{"formula": "SrLa4Al5", "sg": "No. 123", "xc": "DFT (r2SCAN)", "real relative permittivity (n² − k²) at 633 nm": -4.4, "imaginary part of the dielectric constant at a wavelength of 633 nm": 23}
{"formula": "Ti2MoIr", "sg": "No. 123", "xc": "DFT (r2SCAN)", "real relative permittivity (n² − k²) at 633 nm": -0.06, "imaginary part of the dielectric constant at a wavelength of 633 nm": 37}
{"formula": "HfTi3Sn2C2", "sg": "P3m1", "xc": "DFT (r2SCAN)", "real relative permittivity (n² − k²) at 633 nm": 5.6, "imaginary part of the dielectric constant at a wavelength of 633 nm": 18}
{"formula": "Sr2Ca2Pd3", "sg": "No. 12", "xc": "DFT (r2SCAN)", "real relative permittivity (n² − k²) at 633 nm": -5.0, "imaginary part of the dielectric constant at a wavelength of 633 nm": 9.2}
{"formula": "ScZrFeCo", "sg": "No. 99", "xc": "DFT (r2SCAN)", "real relative permittivity (n² − k²) at 633 nm": 0.81, "imaginary part of the dielectric constant at a wavelength of 633 nm": 21}
{"formula": "ScCo2Ga", "sg": "No. 123", "xc": "DFT (r2SCAN)", "real relative permittivity (n² − k²) at 633 nm": 7.3, "imaginary part of the dielectric constant at a wavelength of 633 nm": 28}
{"formula": "CaNi4Sn", "sg": "No. 216", "xc": "DFT (r2SCAN)", "real relative permittivity (n² − k²) at 633 nm": -3.1, "imaginary part of the dielectric constant at a wavelength of 633 nm": 11}
{"formula": "AuSn3", "sg": "I-42m", "xc": "DFT (r2SCAN)", "real relative permittivity (n² − k²) at 633 nm": -29, "imaginary part of the dielectric constant at a wavelength of 633 nm": 33}
{"formula": "Ta2PtSe2S4", "sg": "C2/m", "xc": "r2SCAN+rVV10", "real relative permittivity (n² − k²) at 633 nm": 11, "imaginary part of the dielectric constant at a wavelength of 633 nm": 4.1}
{"formula": "SrNiC", "sg": "No. 129", "xc": "r2SCAN+rVV10", "real relative permittivity (n² − k²) at 633 nm": -6.4, "imaginary part of the dielectric constant at a wavelength of 633 nm": 8.0}
{"formula": "Pt8B2P", "sg": "No. 12", "xc": "DFT (r2SCAN)", "real relative permittivity (n² − k²) at 633 nm": 1.9, "imaginary part of the dielectric constant at a wavelength of 633 nm": 22}
{"formula": "LaRh", "sg": "P63/mmc", "xc": "DFT (r2SCAN)", "real relative permittivity (n² − k²) at 633 nm": 7.7, "imaginary part of the dielectric constant at a wavelength of 633 nm": 16}
{"formula": "Ti8In", "sg": "I4/mmm", "xc": "DFT (r2SCAN)", "real relative permittivity (n² − k²) at 633 nm": -2.8, "imaginary part of the dielectric constant at a wavelength of 633 nm": 23}
{"formula": "PtInSi", "sg": "P4/nmm", "xc": "DFT (r2SCAN)", "real relative permittivity (n² − k²) at 633 nm": -3.4, "imaginary part of the dielectric constant at a wavelength of 633 nm": 9.2}
{"formula": "Tl4Sn5Sb8Se24", "sg": "No. 12", "xc": "r2SCAN+rVV10", "real relative permittivity (n² − k²) at 633 nm": 19, "imaginary part of the dielectric constant at a wavelength of 633 nm": 8.0}
{"formula": "Pt2ZnIn", "sg": "No. 123", "xc": "DFT (r2SCAN)", "real relative permittivity (n² − k²) at 633 nm": -3.0, "imaginary part of the dielectric constant at a wavelength of 633 nm": 9.3}
{"formula": "Mg2In3Ga4", "sg": "No. 2", "xc": "DFT (r2SCAN)", "real relative permittivity (n² − k²) at 633 nm": -33, "imaginary part of the dielectric constant at a wavelength of 633 nm": 31}
{"formula": "Mg2Ag2Zn", "sg": "No. 12", "xc": "DFT (r2SCAN)", "real relative permittivity (n² − k²) at 633 nm": -11, "imaginary part of the dielectric constant at a wavelength of 633 nm": 20}
{"formula": "Y2Nb2C3", "sg": "No. 12", "xc": "DFT (r2SCAN)", "real relative permittivity (n² − k²) at 633 nm": 2.0, "imaginary part of the dielectric constant at a wavelength of 633 nm": 15}
{"formula": "LaCu3", "sg": "No. 62", "xc": "DFT (r2SCAN)", "real relative permittivity (n² − k²) at 633 nm": -7.0, "imaginary part of the dielectric constant at a wavelength of 633 nm": 21}
{"formula": "Ir2PdSn4", "sg": "No. 166", "xc": "DFT (r2SCAN)", "real relative permittivity (n² − k²) at 633 nm": -1.9, "imaginary part of the dielectric constant at a wavelength of 633 nm": 15}
{"formula": "YIn8", "sg": "No. 139", "xc": "DFT (r2SCAN)", "real relative permittivity (n² − k²) at 633 nm": -38, "imaginary part of the dielectric constant at a wavelength of 633 nm": 24}
{"formula": "Nb12P7", "sg": "No. 174", "xc": "DFT (r2SCAN)", "real relative permittivity (n² − k²) at 633 nm": -0.99, "imaginary part of the dielectric constant at a wavelength of 633 nm": 29}
{"formula": "Y2Co2Ga", "sg": "Immm", "xc": "DFT (r2SCAN)", "real relative permittivity (n² − k²) at 633 nm": -0.03, "imaginary part of the dielectric constant at a wavelength of 633 nm": 20}
{"formula": "Ni3Sn2Se2", "sg": "No. 166", "xc": "DFT (r2SCAN)", "real relative permittivity (n² − k²) at 633 nm": 1.4, "imaginary part of the dielectric constant at a wavelength of 633 nm": 17}
{"formula": "Zr2S3", "sg": "No. 11", "xc": "DFT (r2SCAN)", "real relative permittivity (n² − k²) at 633 nm": 0.47, "imaginary part of the dielectric constant at a wavelength of 633 nm": 3.4}
{"formula": "dyscrasite (Ag3Sb)", "sg": "No. 25", "xc": "DFT (r2SCAN)", "real relative permittivity (n² − k²) at 633 nm": -7.9, "imaginary part of the dielectric constant at a wavelength of 633 nm": 19}
{"formula": "ScAl3Ge3", "sg": "No. 148", "xc": "DFT (r2SCAN)", "real relative permittivity (n² − k²) at 633 nm": 14, "imaginary part of the dielectric constant at a wavelength of 633 nm": 19}
{"formula": "CaRh2Ga2", "sg": "No. 139", "xc": "DFT (r2SCAN)", "real relative permittivity (n² − k²) at 633 nm": -2.7, "imaginary part of the dielectric constant at a wavelength of 633 nm": 18}
{"formula": "Mg2AgIn8", "sg": "No. 123", "xc": "DFT (r2SCAN)", "real relative permittivity (n² − k²) at 633 nm": -38, "imaginary part of the dielectric constant at a wavelength of 633 nm": 18}
{"formula": "LuPd5As", "sg": "No. 123", "xc": "DFT (r2SCAN)", "real relative permittivity (n² − k²) at 633 nm": -2.1, "imaginary part of the dielectric constant at a wavelength of 633 nm": 31}
{"formula": "YZr2Cu6", "sg": "No. 191", "xc": "DFT (r2SCAN)", "real relative permittivity (n² − k²) at 633 nm": -16, "imaginary part of the dielectric constant at a wavelength of 633 nm": 16}